First-principles data

compound & space group & system & method & remark & result & measured \\
\hline
tetragonal Al$_2$AsSb & P$\bar{4}$m2, no. 115 & - & RPBE+D3 & - & incompressibility 60 GPa & - \\
cinnabar-type CdTe & P3$_1$21, no. 152 & - & B3LYP & doubtful: the step to a band edge, which was taken from another method's bands, may not hold here & calculated electronic band gap 1.08 eV & CdTe (phase not stated): band gap 1.44 eV (298 K, one of two phases listed, phase not identified) \\
trigonal Tl$_2$SnF$_6$ & P$\bar{3}$m1, no. 164 & - & CHGNet 0.3.0 (machine-learned potential) & - & incompressibility 20 GPa & - \\
Ga4AsSb3 & R3m & - & SevenNet-0 (machine-learned potential) & - & atomic volume 28.4 Å³ per atom & - \\
trigonal MgZnO$_2$ & P3m1, no. 156 & (0001) in-plane biaxial strain of -2.4% & AM05 & - & atomic volume 11.7 Å³ per atom & - \\
monoclinic GeTi$_2$O$_6$ & C2, no. 5 & - & WC & - & calculated electronic band gap 3.83 eV & - \\
rhombohedral ScGaAl$_2$O$_6$ & R32, no. 155 & ordered, space group R32, 25% unlike pairs & SevenNet-l3i5 (machine-learned potential) & - & atomic volume 9.9 Å³ per atom & - \\
h-BN & - & pressurized to 1.5 GPa & HSE06@PBE & - & calculated electronic band gap 4.64 eV & BN (hexagonal, P63/mmc) at ambient pressure: band gap 5.9 eV (direct) \\
HfCo2Cu & P3m1 & - & MACE-MPA-0 (machine-learned potential) & - & C$_{44}$ 27.08 GPa; Poisson's ratio ν$_H$ in the Hill approximation 0.406; speed of sound (longitudinal, polycrystalline) 3.663 km s⁻¹; shear sound speed (polycrystalline) 1.456 km s⁻¹; θ$_D$ from the mean sound velocity 204.3 K & - \\
TiMg & R-3m & - & DFT-PBEsol & doubtful & average DOS within approximately ±0.2 eV of the Fermi level 0.761 states/eV per atom & - \\
hexagonal In$_2$VCS & P$\bar{6}$m2, no. 187 & - & SevenNet-0 (machine-learned potential) & - & frequency of the lowest Γ-point optical mode (negative values denote imaginary frequencies) -146.1 cm^-1 & - \\
hexagonal CuY$_3$S$_3$TeSe & P$\bar{6}$, no. 174 & - & DFT-PBE & - & calculated electronic band gap 1.67 eV & - \\
rhombohedral BiAlO$_3$ & R32, no. 155 & - & DFT-r2SCAN & - & m$_h$* (harmonic average over directions) 0.933 m_e & - \\
monoclinic PbGe$_3$Si$_2$N$_8$ & Pm, no. 6 & uniaxial [010] strain of -2.4% & PW91 & doubtful & m$_h$* (harmonic average over directions) 3.917 m_e & - \\
hexagonal PbCdTe$_2$ & P$\bar{6}$m2, no. 187 & - & rev-vdW-DF2 & - & average DOS within approximately ±0.2 eV of the Fermi level 0.377 states/eV per atom & - \\
Zr2HfCN2 & I4/mmm & - & DFT-PBEsol & - & C$_{33}$ 551.1 GPa; C$_{44}$ 154.4 GPa; directionally averaged bare plasma frequency 6.782 eV; free-carrier plasma energy in the ab plane 7.204 eV; Drude ħω_p (c-axis component) 5.848 eV; bulk resistivity × MFP, directional mean 9.933 10⁻¹⁶ Ω m² & - \\
orthorhombic Pt$_2$GaBi & Pmmn, no. 59 & (001) in-plane biaxial strain of -1% & PET-OMat-S (machine-learned potential) & - & atomic volume 20.3 Å³ per atom & - \\
Co4Fe2AlGe & P4/nmm & - & PET-OMat-S (machine-learned potential) & - & C$_{44}$ 122.2 GPa; Poisson's ratio ν$_H$ in the Hill approximation 0.310; speed of sound (longitudinal, polycrystalline) 6.118 km s⁻¹; shear sound speed (polycrystalline) 3.208 km s⁻¹; θ$_D$ from the mean sound velocity 471.0 K & - \\
hexagonal TaCrC$_2$ & P$\bar{6}$m2, no. 187 & - & MACE-MPA-0 (machine-learned potential) & - & incompressibility 168 GPa & - \\
tetragonal Cr$_2$PCl & P$\bar{4}$m2, no. 115 & - & SevenNet-0 (machine-learned potential) & - & frequency of the lowest Γ-point optical mode (negative values denote imaginary frequencies) 45.27 cm^-1 & - \\
cubic WSe$_3$ & Pm$\bar{3}$m, no. 221 & - & DFT-r2SCAN & - & calculated electronic band gap 0.00 eV & - \\
TiSSe & - & ultrathin sheet, fixed MoSSe cell & SCAN & doubtful & electron affinity χ 5.72 eV & - \\
B2 ZnAg & - & - & DFT-PBE & doubtful & average v$_F$ 13.99 10⁵ m/s & - \\
SrPbSn2O6 & I-42m & - & DFT-r2SCAN & doubtful: it includes the strain energy of another functional's geometry & formation energy -2.05 eV per atom & - \\